- AsO2 (space group Pmna), under 1.5 GPa: r²SCAN+D3(BJ) longest center-to-vertex distance in the As coordination polyhedron 1.818 Å, relative volume variation -2.211 %
- ordered Rb2K4Sb0.5As0.5Bi (space group Imm2), under 2 GPa: DFT-PBEsol longest center-to-vertex distance in the As coordination polyhedron 3.378 Å, relative volume variation -12.38 %
- Sc4As2SbSe (space group P2/m), +3.6% (001) biaxial strain: DFT-r2SCAN longest center-to-vertex distance in the As coordination polyhedron 2.805 Å, (001) out-of-plane strain -2.721 %
- AsCl5 (space group C2/m), under 0.5 GPa: HSE06+D3 longest center-to-vertex distance in the As coordination polyhedron 2.257 Å, relative volume variation -5.085 %
- AuAsS (space group Pca2_1), -1.5% (001) biaxial strain: HSE06+D3 longest center-to-vertex distance in the As coordination polyhedron 2.479 Å, (001) out-of-plane strain 0.498 %
- Ga4NAs3 (space group Cm), under 5 GPa: DFT-r2SCAN longest center-to-vertex distance in the As coordination polyhedron 2.500 Å, relative volume variation -5.069 %
- Ga3Al2AsNP3 (space group C222_1): DFT-r2SCAN longest center-to-vertex distance in the As coordination polyhedron 2.462 Å
- ordered Ta0.5Nb0.5As (space group Imm2), -2.4% (001) biaxial strain: DFT-r2SCAN longest center-to-vertex distance in the As coordination polyhedron 2.608 Å, (001) out-of-plane strain 2.509 %
- Mg2ZnAs2 (space group Ibam), +1.5% [001] uniaxial strain: DFT-r2SCAN longest center-to-vertex distance in the As coordination polyhedron 2.910 Å, average lateral strain -0.544 %
- ordered Ga0.2Al0.8As0.8Sb0.2 (space group Imm2), +0.75% (001) biaxial strain: DFT-HSE06 longest center-to-vertex distance in the As coordination polyhedron 2.485 Å, (001) out-of-plane strain -1.014 %
- ordered In0.4Ga0.6As (space group Imm2), +2% (001) biaxial strain: DFT-r2SCAN longest center-to-vertex distance in the As coordination polyhedron 2.656 Å, (001) out-of-plane strain -1.965 %
- ordered In0.875Ga0.125P0.25As0.75 (space group Pmm2), -1% (001) biaxial strain: DFT-r2SCAN longest center-to-vertex distance in the As coordination polyhedron 2.654 Å, (001) out-of-plane strain 1.049 %